{"compound": "low-density a-InGaZnO4 model with ρ = 5.24 g·cm⁻³", "system": "In atom (neighbours O at 2.05, 2.06, 2.12, 2.16 and 2.20 Å; nearest metal Zn at 3.10 Å; 5.12 Å from the defect) at an O vacancy (charge +1; the missing O was bonded to 1 Ga and 2 Zn; nearest metals Ga at 1.5 Å, Zn at 1.8 Å, Zn at 2.1 Å, Zn at 3.4 Å and Ga at 3.6 Å)", "method": "LAK on r2SCAN geometries", "remark": "not checked against measurements; a learned potential made the glass; the isotropic part lacks core polarization; this form is never the stable one in HSE06", "isotropic ¹¹⁵In hyperfine coupling [MHz]": 81.0, "principal ¹¹⁵In hyperfine value (smallest in size) [MHz]": 78.0, "principal ¹¹⁵In hyperfine value (middle in size) [MHz]": 79.0, "principal ¹¹⁵In hyperfine value (largest in size) [MHz]": 86.0}
{"compound": "gaseous Co(SiCl3)(CO)4⁻", "system": "doublet, anion of: tetracarbonyl(trichlorosilyl)cobalt", "method": "ωB97X-D3(BJ)", "Hirshfeld charge on the Co atom [e]": -0.16, "Hirshfeld charge on the trichlorosilyl ligand [e]": -0.40, "least positive Hirshfeld charge on one carbonyl ligand [e]": -0.13, "most positive Hirshfeld charge on one carbonyl ligand [e]": -0.09, "Hirshfeld spin population on the Co atom": 0.58, "Hirshfeld spin population on the trichlorosilyl ligand": 0.06}
{"compound": "quartz (silicon(IV) oxide)", "space_group": "No. 154", "system": "rhenium incorporated on the silicon sublattice (Re_Si), charge -1, spin 2, about C2 symmetry, nucleus: Si with 4 O at 1.58 to 1.63 Å, 3.18 Å from the atom with the most spin, mean of 2 alike", "method": "HSE06", "remark": "the ground state is unsure; the isotropic part lacks core polarization", "isotropic ²⁹Si hyperfine coupling a [MHz]": -6.32, "axial ²⁹Si hyperfine coupling b (A∥ = a + 2b) [MHz]": -0.71}
{"compound": "clean W(110) surface", "system": "(diethylamino)trimethylsilane adsorbed, in-plane cell area 1.13 nm²", "method": "r2SCAN+rVV10", "shortest distance from the molecule's N to the surface's W [Å]": 2.60, "elongation of the molecule's most stretched Si-N bond on adsorption [%]": 6, "net Bader charge of the adsorbed molecule [e]": -0.10}
{"compound": "H_i defect in amorphous In-Zn oxide, cation ratio In:Zn = 1:2", "system": "sample mean, E_F at the conduction-band edge, referenced to ½H2", "method": "HISS", "remark": "a learned potential made the glass; not checked against measurements", "formation energy at the most stable site (charge +1) [eV]": -1.01, "formation energy at the most stable site (charge -1, counting only the hydride at -1) [eV]": 0.46}
{"compound": "wurtzite Ga0.75Sc0.25N containing 16.7 at.% indium relative to total cations", "system": "zero external stress, random alloy modelled by one Ga28Sc12In8N48 SQS", "method": "r2SCAN", "remark": "not checked against measurements", "longitudinal sound speed along c at open circuit [km/s]": 6.93}
{"compound": "SiO2/Si(001) stack", "system": "added S atom (bonded to 1 H at 1.34 Å and 1 Si at 2.12 Å with an angle of 100°; 0.7 Å into the amorphous SiO2 from the interface) at a Si dangling bond (backed by three Si, a model of the Pb1 centre) with added SH (charge 0; 0.4 Å into the amorphous SiO2 from the interface) in a stack", "method": "PBEsol ΔSCF on HSE06 geometries", "remark": "atoms' shifts narrowly missed their lab check; one small model of the interface", "core-level S 2p3/2 binding energy (from the valence band maximum of Si, calibrated to one measured line) [eV]": 162.15}
{"compound": "H/Si(100)-(2×1) at one H per dimer atom", "system": "reaction Si-H* + Hf(MeCp)2Me(OMe) → Si-Hf(MeCp)2(OMe)* + CH4 (Hf(MeCp)2Me(OMe) = methoxo(methyl)bis(methylcyclopentadienyl)hafnium), 1.18 nm² supercell, gas pressure 10 Pa", "method": "transition-state theory on ωB97M-V//r2SCAN+rVV10", "remark": "r2SCAN+rVV10 missed its lab check on sticking probabilities; with estimated vibrations", "log10 of the net rate per site in s⁻¹, ignoring competing reactions (150 °C)": -12.1, "log10 of the net rate per site in s⁻¹, ignoring competing reactions (250 °C)": -10.1, "log10 of the net rate per site in s⁻¹, ignoring competing reactions (350 °C)": -8.8, "log10 of the net rate per site in s⁻¹, ignoring competing reactions (450 °C)": -7.7}
{"compound": "titanium disilicide (TiSi2)", "space_group": "No. 70", "system": "silver interstitial (Ag_i)", "method": "PBEsol on r2SCAN geometries", "remark": "not checked against measurements", "solution energy (against bulk Ag) [eV]": 4.27}
{"compound": "wurtzite AlN with Sc on 50% of the cation sites", "system": "(0001) film at -2% biaxial strain, one quasi-random Al24Sc24N48 cell", "method": "r2SCAN+rVV10", "remark": "not checked against measurements", "lattice constant a [Å]": 3.317, "lattice constant c [Å]": 5.018}
{"compound": "wurtzite beryllium monoxide", "system": "fluorine interstitial (F_i), N_defect = 1e20 cm^-3, charge state -1, free-carrier scattering omitted", "method": "HSE06 (partly with r2SCAN force constants) + T-matrix and Boltzmann transport", "remark": "the same calculation in r2SCAN missed its lab check on dopants that give free carriers; the defect's scattering is probably a little low", "lattice thermal conductivity at 300 K (perpendicular to c) [W/(m K)]": 152, "lattice thermal conductivity at 300 K (along c) [W/(m K)]": 148}
{"compound": "corundum (aluminium oxide)", "system": "bromine incorporated on the oxygen sublattice (Br_O), total magnetic moment 1 μB for q = 0 and 0 μB for q = -1", "method": "HISS + one-dimensional multiphonon theory with HSE06 coupling", "remark": "one charge is never the lowest (negative U); near or past the s-wave limit, so it only shows fast capture; such values missed their lab check badly, and real capture can be far faster", "direct multiphonon capture cross-section at 300 K (electron capture at charge 0) [cm²]": 9.2e-14}